Computed values

ordered AlSb0.75As0.25 (P-43m) was studied in PET-OMAD-S (machine-learned potential), where its Hill shear modulus equals 30.57 GPa, its Young's modulus E in the Hill approximation equals 77.27 GPa, its elastic stiffness c11 equals 82.45 GPa, its elastic stiffness c12 equals 40.58 GPa and its elastic stiffness c44 equals 39.40 GPa.